DFT results

With r2SCAN-L, we obtain for MoW5 [P4/mmm] (in the Nb5Mo lattice) a calculated bandgap energy of 0.00 eV.

Calculations on Ag2YZn2 [I4/mmm] (biaxial ε∥ = +2.4%, (110) plane) with HSEsol yield a density of states within about 0.2 eV of the Fermi energy of 0.445 states/eV per atom, an energy relative to the unstrained structure of 10.11 meV/atom and a ⟨σ∥⟩ (tension positive) of 3.314 GPa.

With PBEsol, we obtain for GdScO3 [Pnma] (+3% uniaxial strain along [100]) a maximum spin magnetic moment on a single atom of 6.851 μB, an energy relative to the unstrained structure of 7.987 meV/atom and a tension-positive uniaxial stress of 6.971 GPa.

Calculations on Mg2HfIn [P4/mmm] with PBEsol yield a bulk modulus B0 of 73 GPa.

Calculations on Ag2BaF8Ti [P2/m] (biaxial ε∥ = -1.5%, (100) plane) with PBEsol (remark: without LO-TO splitting) yield a highest phonon wavenumber at q = 0 (without LO–TO splitting) of 577 1/cm.

Calculations on CdMg5O6 [P-3m1] with LDA (remark: doubtful: it includes the strain energy of another functional's geometry) yield a formation enthalpy of -2.74 eV per atom.

With vdW-DF3-opt1, we obtain for InGa2PAs2 [I-4m2] (remark: doubtful: it includes the strain energy of another functional's geometry) a formation enthalpy of -0.27 eV per atom.

With MS-PBEl, we obtain for AsCoS4 [C2/m] a harmonic mean of the directional hole effective masses of 0.800 mₑ.

With HISS, we obtain for LuNi [Pm-3m] a calculated bandgap energy of 0.00 eV.

With PET-OMat-S+D3(BJ) (machine-learned potential), we obtain for Sc2O2S [P-3m1] (remark: without LO-TO splitting) a highest phonon wavenumber at q = 0 (without LO–TO splitting) of 499 1/cm.

With HSE06, we obtain for N4Ti4Zr [I4/m] (biaxial ε∥ = -1.5%, (001) plane) a density of states within about 0.2 eV of the Fermi energy of 0.369 states/eV per atom, an energy relative to the unstrained structure of 7.861 meV/atom and a ⟨σ∥⟩ (tension positive) of -8.148 GPa.

Calculations on S5Sn4Sr [Immm] with PBEsol yield a mean atomic volume of 24.4 Å^3/atom.

With MACE-MPA-0 (machine-learned potential), we obtain for Al4NiPdRu4 [Amm2] (uniaxial strain ε = -1.5% along [001]) a mean atomic volume of 13.5 Å^3/atom.

Calculations on NaPZn [P63/mmc] with PET-OMat-S (machine-learned potential) yield a GH of 25.07 GPa, an aggregate Young's modulus Y (VRH) of 62.13 GPa, an isotropic Poisson ratio (VRH) of 0.239, a polycrystalline longitudinal sound velocity of 4.809 km/s, a polycrystalline transverse sound velocity of 2.816 km/s and an elastic-constant Debye temperature TD of 337.5 K.

With HSE06, we obtain for As2BaO8Ti [C2/m] a calculated bandgap energy of 4.35 eV.

Calculations on CaNbSbO6 [Cm] with r2SCAN+D3(BJ)-ATM (remark: doubtful: it includes the strain energy of another functional's geometry) yield a formation enthalpy of -2.53 eV per atom.